When Ba2BeSiO2N2 (C2) is calculated with r2SCAN+rVV10, the net spin moment is 0.00 μB per atom.
We ran r2SCAN on Ti3AlZn3YO12 (#148) and found that its net spin moment is 0.00 μB per atom.
When wurtzite GaAs (P63mc) is calculated with SCAN, the net spin moment is 0.00 μB per atom.
When Tb3SbSe3 (I4132) is calculated with r2SCAN+rVV10 (remark: 4f moments left out), the net spin moment is 0.00 μB per atom.
When Cu2SiO3 (C2/c) is calculated with r2SCAN, the net spin moment is 0.00 μB per atom.
When Sn2Zn2Sr3 (#71) is calculated with r2SCAN, the net spin moment is 0.00 μB per atom.
When Al6MgO10 (#8) is calculated with r2SCAN, the net spin moment is 0.00 μB per atom.
When LaLu(BO3)2 (P-1) is calculated with r2SCAN, the net spin moment is 0.00 μB per atom.
When Sn4SF6 (#146) is calculated with optB86b-vdW, the net spin moment is 0.00 μB per atom.
When Ba(OH)I (Pnma) is calculated with r2SCAN+rVV10, the net spin moment is 0.00 μB per atom.
When CsLa3Te4 (R-3m) is calculated with r2SCAN+rVV10, the net spin moment is 0.00 μB per atom.
We ran r2SCAN on MoV3C3 (#217) and found that its net spin moment is 0.00 μB per atom.
When In2Ag2TeSe3 (#5) is calculated with r2SCAN+rVV10, the net spin moment is 0.00 μB per atom.
We ran r2SCAN on ZrNiTe2 (#164) and found that its net spin moment is 0.00 μB per atom.
We ran r2SCAN on AlIn2Ni12Te2 (#107) (remark: the magnetic order is undecided) and found that its net spin moment is 0.11 μB per atom.
We ran rev-vdW-DF2 on MoTeSe (#14) and found that its net spin moment is 0.00 μB per atom.